First-principles data

Calculations on carbon at the germanium position (C_Ge) in GeSi9 (I-4, no. 82) (substitution level 1/4) with HSE06@PBE (remark: doubtful: the k-points may have missed a band edge, or a crossing of bands) yield a calculated widest band gap in the vicinity of the Fermi level of 1.162 eV and a calculated energy of the lowest unoccupied state relative to the highest occupied state of 1.162 eV.

With r2SCAN, we obtain for titanium at the antimony position (Ti_Sb) (site 1 of 3) in a sheet of BiSb3Se6 (substitution level 1/6) a unit-cell parameter a of 4.055 Å, a b lattice parameter of 7.001 Å, a geometric thickness (center to center of the outermost atoms) of 6.956 Å, an average distance from the dopant site to its 6 nearest neighbors of 2.686 Å and a ΔA_atom/A_atom of -1.365 %.

Calculations on a neutral selenium antisite on the sulfur site (Se_S) (site 1 of 2) in MoW3S4Se4 (Pmm2, no. 25) (24-atom host supercell, chemical potentials taken from the elemental phases) with PET-OMat-S+D3(BJ) (machine-learned potential) yield an E_f of 0.55 eV.

Calculations on rock-salt AgCl(110) surface (d_slab = 21.2 Å) with PET-OMAD-S+D3(BJ) (machine-learned potential) yield an E_surf of 0.69 J/m2.

With PBEsol, we obtain for a freestanding sheet of HfSSe an ionization energy of 5.73 eV.

With PBE+D3(BJ), we obtain for ZnMg3Si4O12 (C2, no. 5) (remark: doubtful: it includes the strain energy of another functional's geometry) a ΔEf of -2.67 eV atom⁻¹.

With SevenNet-l3i5 (machine-learned potential), we obtain for VNbO4 (P-421m) a minimum optical phonon frequency ω_min at the Γ point (imaginary modes negative) of 74.48 1/cm.

Calculations on a neutral missing tin atom (v_Sn) (site 1 of 2) in ZnSn3O4 (Pmm2, no. 25) (32-atom host supercell, chemical potentials taken from the elemental phases) with r²SCAN+D3(BJ)-ATM (remark: doubtful: it includes the strain energy of another functional's geometry) yield an E_f of 2.31 eV.

With r²SCAN+rVV10, we obtain for a freestanding sheet of PbBr2 (P6_3mc, no. 186) (3-layer-thick film) an energy of cleavage of 0.18 J/m2.

With r2SCAN, we obtain for a slab cut parallel to the (010) plane of TiSi (thickness of about 8 Å, with substitution of the outermost Ti by Zr) a DOS near EF (about ±0.2 eV) of 0.601 states/eV per atom.

With PBEsol, we obtain for MgSnO2(010) surface (P2_1/m, no. 11) (d_slab = 3.5 Å) a mean distance to the closest neighbouring atom of 2.003 Å, an extent of the slab's atomic coordinates along the surface normal of 1.825 Å and a minimum nearest-neighbour distance of 1.961 Å.

With r2SCAN, we obtain for a neutral tin antisite on the silver site (Sn_Ag) (site 1 of 3) in Sn2Cu3Ag3 (Pm, no. 6) (32 atoms/cell) a DOS near EF (about ±0.4 eV) of 0.238 states/eV per atom.

With PBEsol, we obtain for germanium at the arsenic position (Ge_As) (site 2 of 2) in In5P3As2 (Cm, no. 8) (substitution level 1/6) a unit-cell parameter a of 7.296 Å, a b lattice parameter of 4.216 Å, a c lattice constant of 17.39 Å, an average distance from the dopant site to its 4 nearest neighbors of 2.580 Å and a volume change per atom of 0.010 %.

With PBE, we obtain for sulfur at the arsenic position (S_As) (site 3 of 4) in AlGa5As6 (R3, no. 146) (substitution level 1/12) a unit-cell parameter a of 7.033 Å, a c lattice constant of 19.91 Å, an average distance from the dopant site to its 4 nearest neighbors of 2.497 Å and a volume change per atom of 0.153 %.

Calculations on CdZnO2 (Cmmm) with PBEsol yield a ΔEf of -1.22 eV atom⁻¹.

Calculations on SnGe7 (Pmm2, no. 25) with GFN1-xTB (tight binding) yield a DOS near EF (about ±0.4 eV) of 0.062 states/eV per atom.